formula & system & theory & remark & result \\
\hline
β-Si₃N₄(0001) with 6.0 OH/nm² and 6.0 NH/nm² & reaction OH* + aniline → NHPh* + H2O, at a gas pressure of 10 Pa, in a 1.50 nm² simulation cell & transition-state theory on r2SCAN+rVV10 & not checked against measurements; the slab has a lower form & Arrhenius activation energy of desorption of the gaseous product (250 °C) 0.43 eV; log10 of the prefactor of desorption of the gaseous product in s⁻¹ (250 °C) 15.2; log10 of the rate constant of desorption of the gaseous product in s⁻¹ (250 °C) 11.0 \\
gas-phase ligand exchange Ir(MeCp)(cod) + AlH3 → IrH(cod) + AlH2(MeCp) & cod: 1,5-cyclooctadiene & ωB97X-D3(BJ) & - & Ir-H distance (new bond in the first product) 1.64 Å; Ir-H Mayer bond order (new bond in the first product) 0.91; Hirshfeld charge on the Ir in the first product 0.16 e; Al-C distance (new bond in the second product) 2.22 Å; Al-C Mayer bond order (new bond in the second product) 1.86; Hirshfeld charge on the Al in the second product 0.39 e \\